Compound  Symmetry  Functional  Result
TiVO3  R3c  r²SCAN+U  largest atomic moment 1.96 μB; magnetisation 0.00 T; lead of parallel spins over the best other order -58 meV per magnetic atom
Ca3MgNi6B2  R-3m  r2SCAN  net magnetic moment 0.00 μB/atom